First-principles data

Task: estimate the DFT-r2SCAN result for La on Al's site next to a vacancy of O in α-Al2O3 in R-3c (net spin 0 μB at charge +2 and 1 μB at charge +1, in a metastable form at charge +2) (remark: such values missed their lab check).
Answer: ΔE_rel at q = +2, initial geometry q = +1 1.42 eV, electron–phonon coupling strength (Huang–Rhys factor) in charge state +2, from the geometry of charge state +1 29, effective phonon frequency ħΩ for charge state +2 in the +2/+1 configuration coordinate diagram 40 meV, ΔE_rel at q = +1, initial geometry q = +2 1.43 eV, electron–phonon coupling strength (Huang–Rhys factor) in charge state +1, from the geometry of charge state +2 29 and effective phonon frequency ħΩ for charge state +1 in the +2/+1 configuration coordinate diagram 41 meV

Q: What does DD-r2SCAN give for the vacancy-carbon pair (VGa–CAs) in ZB gallium arsenide (net spin 0 μB at charge 0 and 1 μB at charge -1, in a metastable form at charge -1) (remark: the same atoms are lower as another defect; the pair isn't bound at some charges; such values missed their lab check)?
A: The ΔE_rel at q = 0, initial geometry q = -1 is 0.39 eV, the electron–phonon coupling strength (Huang–Rhys factor) in charge state 0, from the geometry of charge state -1 is 32, the effective phonon frequency ħΩ for charge state 0 in the 0/-1 configuration coordinate diagram is 12 meV, the ΔE_rel at q = -1, initial geometry q = 0 is 0.50 eV, the electron–phonon coupling strength (Huang–Rhys factor) in charge state -1, from the geometry of charge state 0 is 39 and the effective phonon frequency ħΩ for charge state -1 in the 0/-1 configuration coordinate diagram is 12 meV.

Task: estimate the DFT-r2SCAN result for Ca on Ga's site next to Mn on Ga's site in wurtzite GaN in P63mc (net spin 2 μB at charge +1 and 3 μB at charge 0) (remark: such values missed their lab check).
Answer: ΔE_rel at q = +1, initial geometry q = 0 0.58 eV, electron–phonon coupling strength (Huang–Rhys factor) in charge state +1, from the geometry of charge state 0 11, effective phonon frequency ħΩ for charge state +1 in the +1/0 configuration coordinate diagram 47 meV, ΔE_rel at q = 0, initial geometry q = +1 0.65 eV, electron–phonon coupling strength (Huang–Rhys factor) in charge state 0, from the geometry of charge state +1 12 and effective phonon frequency ħΩ for charge state 0 in the +1/0 configuration coordinate diagram 48 meV

Q: What does DD-r2SCAN give for the tin-carbon pair (SnHf–CO) in monoclinic hafnium oxide (on the O site with 4 Hf neighbours at a mean 2.20 Å, net spin 1 μB at charge -1 and 0 μB at charge -2) (remark: one charge is never the lowest (negative U); such values missed their lab check)?
A: The ΔE_rel at q = -1, initial geometry q = -2 is 1.01 eV, the electron–phonon coupling strength (Huang–Rhys factor) in charge state -1, from the geometry of charge state -2 is 26, the effective phonon frequency ħΩ for charge state -1 in the -1/-2 configuration coordinate diagram is 31 meV, the ΔE_rel at q = -2, initial geometry q = -1 is 1.02 eV, the electron–phonon coupling strength (Huang–Rhys factor) in charge state -2, from the geometry of charge state -1 is 26 and the effective phonon frequency ħΩ for charge state -2 in the -1/-2 configuration coordinate diagram is 33 meV.

Q: What does DD-r2SCAN give for germanium-site ruthenium (RuGe) in tetragonal germanium dioxide (net spin 2 μB at charge 0 and 1 μB at charge -1) (remark: such values missed their lab check)?
A: The ΔE_rel at q = 0, initial geometry q = -1 is 0.79 eV, the electron–phonon coupling strength (Huang–Rhys factor) in charge state 0, from the geometry of charge state -1 is 9.6, the effective phonon frequency ħΩ for charge state 0 in the 0/-1 configuration coordinate diagram is 77 meV, the ΔE_rel at q = -1, initial geometry q = 0 is 0.78 eV, the electron–phonon coupling strength (Huang–Rhys factor) in charge state -1, from the geometry of charge state 0 is 9.6 and the effective phonon frequency ħΩ for charge state -1 in the 0/-1 configuration coordinate diagram is 76 meV.

Q: What does DD-r2SCAN give for the carbon-carbon pair (CSi–CSi) in β-silicon nitride (net spin 0 μB at charge -2 and 1 μB at charge -3, in a metastable form at charge -2) (remark: it has rearranged away from the named sites; one charge is never the lowest (negative U); such values missed their lab check)?
A: The ΔE_rel at q = -2, initial geometry q = -3 is 1.46 eV and the ΔE_rel at q = -3, initial geometry q = -2 is 2.42 eV.

Task: estimate the HISS result for the hydrogen-magnesium pair (H_i–Mg_C) in cubic diamond (carbon) (net spin 2 μB at charge +1 and 1 μB at charge 0) (remark: such values missed their lab check).
Answer: ΔE_rel at q = +1, initial geometry q = 0 0.20 eV, electron–phonon coupling strength (Huang–Rhys factor) in charge state +1, from the geometry of charge state 0 3.0, effective phonon frequency ħΩ for charge state +1 in the +1/0 configuration coordinate diagram 69 meV, ΔE_rel at q = 0, initial geometry q = +1 0.24 eV, electron–phonon coupling strength (Huang–Rhys factor) in charge state 0, from the geometry of charge state +1 3.4 and effective phonon frequency ħΩ for charge state 0 in the +1/0 configuration coordinate diagram 70 meV

Q: What does HISS give for aluminum-site strontium (SrAl) in wurtzite aluminum nitride (net spin 2 μB at charge +1 and 1 μB at charge 0) (remark: such values missed their lab check)?
A: The ΔE_rel at q = +1, initial geometry q = 0 is 0.90 eV, the electron–phonon coupling strength (Huang–Rhys factor) in charge state +1, from the geometry of charge state 0 is 20, the effective phonon frequency ħΩ for charge state +1 in the +1/0 configuration coordinate diagram is 39 meV, the ΔE_rel at q = 0, initial geometry q = +1 is 0.92 eV, the electron–phonon coupling strength (Huang–Rhys factor) in charge state 0, from the geometry of charge state +1 is 19 and the effective phonon frequency ħΩ for charge state 0 in the +1/0 configuration coordinate diagram is 42 meV.

Q: What does HISS give for silicon-site technetium (TcSi) in low quartz (silica) (net spin 1 μB at charge +2 and 2 μB at charge +1) (remark: such values missed their lab check)?
A: The ΔE_rel at q = +2, initial geometry q = +1 is 1.19 eV, the electron–phonon coupling strength (Huang–Rhys factor) in charge state +2, from the geometry of charge state +1 is 25, the effective phonon frequency ħΩ for charge state +2 in the +2/+1 configuration coordinate diagram is 38 meV, the ΔE_rel at q = +1, initial geometry q = +2 is 1.31 eV, the electron–phonon coupling strength (Huang–Rhys factor) in charge state +1, from the geometry of charge state +2 is 26 and the effective phonon frequency ħΩ for charge state +1 in the +2/+1 configuration coordinate diagram is 43 meV.

Q: What does HISS give for oxygen-site tellurium (TeO) in bixbyite indium oxide (net spin 0 μB at charge +6 and 1 μB at charge +5, in a metastable form at charge +6) (remark: it has rearranged away from the named sites; a lower state was found; one charge is never the lowest (negative U); an unsure charge correction; such values missed their lab check)?
A: The ΔE_rel at q = +6, initial geometry q = +5 is 1.78 eV.

Task: estimate the DD-r2SCAN result for the vacancy-zirconium pair (VO–ZrGa) in monoclinic gallium oxide (on the Ga site with 6 O neighbours at a mean 2.00 Å and the O site with 3 Ga neighbours at a mean 1.87 Å, net spin 0 μB at charge +1 and 1 μB at charge 0) (remark: the pair isn't bound at some charges; such values missed their lab check).
Answer: ΔE_rel at q = +1, initial geometry q = 0 1.29 eV, electron–phonon coupling strength (Huang–Rhys factor) in charge state +1, from the geometry of charge state 0 51, effective phonon frequency ħΩ for charge state +1 in the +1/0 configuration coordinate diagram 21 meV and effective phonon frequency ħΩ for charge state 0 in the +1/0 configuration coordinate diagram 26 meV

Task: estimate the DD-r2SCAN result for the fluorine-antimony pair (F_i–Sb_Si) in diamond cubic silicon in Fd-3m, #227 (net spin 0 μB at charge +2 and 1 μB at charge +1) (remark: one charge is never the lowest (negative U); the pair isn't bound at some charges; from an extrapolated curve; such values missed their lab check).
Answer: ΔE_rel at q = +1, initial geometry q = +2 0.09 eV and electron–phonon coupling strength (Huang–Rhys factor) in charge state +1, from the geometry of charge state +2 5.8

Q: What does HISS give for zirconium-site manganese (MnZr) in m-zirconia (net spin 1 μB at charge +2 and 2 μB at charge +1) (remark: the spin is unsure; may be a broken-symmetry spin state; such values missed their lab check)?
A: The ΔE_rel at q = +2, initial geometry q = +1 is 1.29 eV, the electron–phonon coupling strength (Huang–Rhys factor) in charge state +2, from the geometry of charge state +1 is 32, the effective phonon frequency ħΩ for charge state +2 in the +2/+1 configuration coordinate diagram is 36 meV, the ΔE_rel at q = +1, initial geometry q = +2 is 1.37 eV, the electron–phonon coupling strength (Huang–Rhys factor) in charge state +1, from the geometry of charge state +2 is 31 and the effective phonon frequency ħΩ for charge state +1 in the +2/+1 configuration coordinate diagram is 39 meV.

Q: What does DFT-r2SCAN give for a vacant tellurium site (VTe) in zinc-blende ZnTe (net spin 1 μB at charge +1 and 0 μB at charge 0) (remark: one charge is never the lowest (negative U); from an extrapolated curve; such values missed their lab check)?
A: The ΔE_rel at q = +1, initial geometry q = 0 is 0.67 eV.

Q: What does DFT-r2SCAN give for Si on Hf's site in HfZrO4 in Pc (net spin 1 μB at charge -1 and 0 μB at charge -2) (remark: a lower electronic state was found; such values missed their lab check)?
A: The ΔE_rel at q = -1, initial geometry q = -2 is 1.19 eV, the electron–phonon coupling strength (Huang–Rhys factor) in charge state -1, from the geometry of charge state -2 is 27, the effective phonon frequency ħΩ for charge state -1 in the -1/-2 configuration coordinate diagram is 38 meV, the ΔE_rel at q = -2, initial geometry q = -1 is 0.78 eV, the electron–phonon coupling strength (Huang–Rhys factor) in charge state -2, from the geometry of charge state -1 is 19 and the effective phonon frequency ħΩ for charge state -2 in the -1/-2 configuration coordinate diagram is 31 meV.

Task: estimate the DFT-HSE06 result for sulfur-site phosphorus (PS) in cubic zinc sulfide (net spin 0 μB at charge +1 and 1 μB at charge 0) (remark: from an extrapolated curve; such values missed their lab check).
Answer: ΔE_rel at q = +1, initial geometry q = 0 0.83 eV